First-principles data

tantalum disulfide, freestanding sheet, two layers, turned 180°, S over S by PBE+D3(BJ) -> work function Φ 5.08 eV